DFT results

## hexagonal NbSi$_{2}$ (No. 180), isolated [2$\bar{1}$$\bar{1}$0] wire in vacuum, 0.59 nm in diameter,, 9-atom Nb$_{3}$Si$_{6}$ repeat unit, axial transport at 300 K
r2SCAN results
remark: not checked against measurements; partly reconstructed from the ideal cut; magnetic here, unlike the bulk, perhaps spuriously; functionals differ widely on its moments; another spin state competes
ballistic conductance at E − E$_{F}$ = -0.2 eV: 1.65 G₀
ballistic conductance at E − E$_{F}$ = -0.1 eV: 2.02 G₀
ballistic conductance at E − E$_{F}$ = +0.1 eV: 2.36 G₀
ballistic conductance at E − E$_{F}$ = +0.2 eV: 1.17 G₀